DFT results

Calculations on the gas-phase reaction Hf(NMe2)3(NiPr2) → Hf(NMe2)3 + NiPr2 with PBE0-D3(BJ) yield a Hf-L bond length in the reactant (L = leaving ligand, bound through N) of 2.035 Å, a total WMBO to the leaving ligand of 0.97, an inverse compliance constant of the breaking bond of 296 N/m, a q_Bader(LG), reactant (LG = leaving group) of -0.60 e and a bond snapping energy (electronic, unrelaxed fragments) of 423 kJ mol⁻¹.